compound, case, functional, remark, result
bare Ir(111), "C atom (bonded to 3 H and N) of intact adsorbed MeNH2, coverage 0.98 per nm²", PBEsol ΔSCF on r²SCAN+rVV10 geometries, "its lab check passed, but had no case like this", "C 1s core-level binding energy (CLBE, Fermi-level reference, aligned to one measured peak) 285.48 eV"
a-In–Ga–Zn–O with cation ratio In:Ga:Zn = 3:2:1, "O atom (bonded to 2 In and 1 Zn; to 2 In and 2 Zn without the defect; 2.84 Å from the defect) at interstitial H (charge +1; as a hydroxyl; nearest metals Ga at 2.4 Å, Zn at 2.4 Å, Zn at 2.6 Å, In at 2.6 Å and In at 2.7 Å)", r²SCAN, such values missed their lab check; a learned potential made the glass, ¹⁷O quadrupole coupling C_Q (eQV_zz/h) 4.87 MHz; EFG tensor asymmetry 0.22